DFT results

Al4C2SO [Pm, no. 6] by PBE+D2 (remark: doubtful: it includes the strain energy of another functional's geometry) → Al2CO–Al2CS mixing energy (R3m endmembers as reference) 33.48 meV per atom